{"formula": "SrCa2Tl4O9", "sg": "No. 155", "xc": "r²SCAN", "mass per unit volume [g/cc]": 7.594, "average nearest-neighbour interatomic distance [Å]": 2.257, "a [Å]": 5.850, "unit-cell parameter c [Å]": 25.00, "⟨d⟩ from the Tl site to its 6 NNs [Å]": 2.297}
{"formula": "PbS3", "sg": "P21/m", "case": "at 1.5 GPa", "xc": "rev-vdW-DF2", "reflectance (589 nm) [%]": 41.45, "refractive index at 589 nm": 2.627, "imaginary refractive index (589 nm)": 2.189, "refractive index at 193 nm": 1.306, "imaginary refractive index (193 nm)": 1.753}